Simulation summary

* zinc-blende ZnS(110), with one H2S for each top Zn, a third of them split into SH and H, recoil ejection of Zn(SH) from the surface, one run with Zn(SH) recoiling as a unit at an initial 10.83 eV along the outward normal, bound to the surface by 3 Zn–S bonds, its Zn starting 2.71 Å below the uppermost atom, 1.22 nm² supercell at 0 K: r2SCAN molecular dynamics kinetic energy of the Zn(SH) centre-of-mass motion normal to the surface after 12.85 fs 10.27 eV, kinetic energy of the Zn(SH) centre-of-mass motion normal to the surface after 22.99 fs 9.45 eV, kinetic energy of the Zn(SH) centre-of-mass motion normal to the surface after 35.73 fs 8.28 eV, kinetic energy of the Zn(SH) centre-of-mass motion normal to the surface after 48.92 fs 7.08 eV, kinetic energy of the Zn(SH) centre-of-mass motion normal to the surface after 62.12 fs 6.00 eV, kinetic energy of the Zn(SH) centre-of-mass motion normal to the surface after 77.52 fs 4.92 eV